Compound; Theory; Remark; Adsorption energy relative to the free atom (negative = bound) [eV]
single Ni atom adsorbed on W(211); RPBE; the same calculation in r2SCAN+rVV10 missed its lab check on metal adatoms; -4.558